According to r2SCAN meta-GGA, Ag3Sn in Pmmn (D0a, cell axes b < c < a, [001] uniaxial tensile loading, transverse and shear stresses relaxed) has a distance between the Ag-Ag neighbours that the load stretches most (at 12.5% tensile strain) of 3.478 Å, a distance between the Ag-Ag neighbours that the load stretches most (at 13.8% tensile strain) of 3.529 Å and a distance between the Ag-Ag neighbours that the load stretches most (at 15% tensile strain) of 3.579 Å.
According to r2SCAN meta-GGA, Ag in Fm-3m (in shear on (111) along [1-10], other stresses relaxed) has a distance between the Ag-Ag neighbours that the load stretches most (at 14% shear strain) of 3.106 Å and a distance between the Ag-Ag neighbours that the load stretches most (at 17.5% shear strain) of 3.169 Å.